First-principles data

When Ga incorporated on the Ta sublattice (GaTa) in wolframite-type ScTaO$_4$ (1 in 4) is calculated with r2SCAN+D3(BJ), the total magnetic moment per cell is 2 μB and the largest local spin magnetic moment μ$_{spin}$ is 0.748 μB.
When the (010) surface plane of Y$_2$NiGe$_6$ (space group Amm2, #38) (5.9 Å film) is calculated with DFT-r2SCAN, the average nearest-neighbour interatomic distance is 2.529 Å, the film thickness t from the outermost nuclear positions is 5.265 Å and the smallest interatomic separation is 2.230 Å.
When Fe$_2$NiGa inverse Heusler alloy is calculated with DFT-HSE06, the theoretical band gap is 0.00 eV.
We ran r2SCAN+D3(BJ) on a sheet of AlPS4 (space group C2/m) (2 layers) and found that its direction-averaged hole mass m$_h$ (harmonic mean) is 1.054 m0.
When neutral antisite Se on the Te sublattice (SeTe) (site 2 of 3) in ordered Ga$_2$Se$_{1.5}$Te$_{1.5}$ (space group Cm, #8) (30-atom cell, from the pure elements) is calculated with DFT-r2SCAN, the ΔE$_f$ is -0.46 eV.
We ran HSE12s on the (10$\bar{1}$0) surface plane of V$_5$Cr (space group P6$_3$/mmc, #194) (12.8 Å film) and found that its mean density of states in a window of roughly ±0.2 eV centred on E$_F$ is 0.524 states/eV per atom.
We ran DFT-PBEsol on Nb$_2$CSb (space group R$\bar{3}$m, #166) and found that its mean density of states in a window of roughly ±0.4 eV centred on E$_F$ is 0.657 states/eV per atom.
When a neutral In vacancy (VIn) (next to 5 In) in BaZnIn$_6$ (space group P4/mmm, #123) (32-atom cell) is calculated with DFT-PBEsol, the mean density of states in a window of roughly ±0.4 eV centred on E$_F$ is 0.319 states/eV per atom.
We ran DFT-HSE06 on a neutral Al-on-Sb antisite in Al6As5Sb (space group Pmm2) (72-atom cell) (remark: doubtful: a hybrid seldom loses a moment, so this one has probably kept a false state from its start) and found that its theoretical max. energy gap near E$_F$ is 0.376 eV, its total magnetic moment per cell is 0.000 μB and its largest local spin magnetic moment μ$_{spin}$ is 0.000 μB.
We ran r2SCAN+SOC on Hg incorporated on the Al sublattice (HgAl) in MgZnGaAl$_2$ (space group I4mm, #107) (1 in 10) and found that its substitution energy is 0.30 eV.
We ran DFT-PBEsol on the (110) surface of Ir3Ni (space group Pmmm) (4.4 Å film) and found that its surface energy is 2.56 J m-2.
We ran DFT-r2SCAN on MoGaO3 (space group C2/c) (remark: not the ground state) and found that its smallest interatomic separation is 1.816 Å.
When Ga$_6$PSb$_5$ (space group C2, #5) is calculated with DFT-r2SCAN, the ΔH$_f$ is -0.26 eV per atom.
We ran r2SCAN+D3(BJ)-ATM on the (11-20) surface of La2LuScO6 (space group P-6m2) (5.6 Å film) and found that its electron affinity (EA) is 1.40 eV.
We ran DFT-r2SCAN on P incorporated on the S sublattice (PS) in CoAl$_2$S$_4$ (space group I4$_1$/amd, #141) (1 in 16) (remark: not the ground state) and found that its lattice parameter a is 7.034 Å, its unit-cell edge length c is 10.01 Å, its mean dopant–neighbour distance over the 4 closest atoms is 2.398 Å and its volume change per atom is -0.029 %.
We ran DFT-r2SCAN on neutral antisite Ge on the Si sublattice (GeSi) in SnGe$_2$Si$_3$N$_8$ (space group R$\bar{3}$m, #166) (28-atom cell) and found that its theoretical max. energy gap near E$_F$ is 2.463 eV and its theoretical HOMO-LUMO gap is 2.463 eV.
We ran DFT (LDA) on a neutral Ge vacancy (site 5 of 10) in Ge10Si5C (space group P1) (32-atom cell, from the pure elements) (remark: doubtful: it includes the strain energy of another functional's geometry) and found that its ΔE$_f$ is 2.77 eV.
We ran DFT-r2SCAN on the (11$\bar{2}$0) surface plane of Mg$_4$Pd$_3$Au (space group R$\bar{3}$m, #166) (9.0 Å film) and found that its surface energy is 1.11 J m-2.
We ran PET-OMAD-S (machine-learned potential) on a neutral In vacancy (VIn) in InAs (space group P4$_2$/mnm, #136) (32-atom cell, In-rich) and found that its ΔE$_f$ is 2.91 eV.
We ran DFT-r2SCAN on the (0001) surface plane of Fe$_4$Co$_3$ (space group R$\bar{3}$m, #166) (17.0 Å film) and found that its surface energy is 2.62 J m-2.
When a neutral Ca vacancy (VCa) in Ca$_3$SiO$_5$ (space group P6$_3$mc, #186) (36-atom cell, from the pure elements) is calculated with TM (remark: doubtful: it includes the strain energy of another functional's geometry), the ΔE$_f$ is 7.29 eV.
We ran DFT-r2SCAN on In3GaPSb3 (space group R3m) and found that its ΔH$_f$ is -0.23 eV per atom.
When RbKNa2Se2 (space group P4mm) is calculated with DFT-PBEsol (remark: doubtful), the direction-averaged hole mass m$_h$ (harmonic mean) is 1.190 m0.
We ran DFT (LDA) on the (11$\bar{2}$0) surface plane of LiNbO$_2$ (space group R3m, #160) (10.1 Å film) and found that its electron affinity (EA) is 3.13 eV.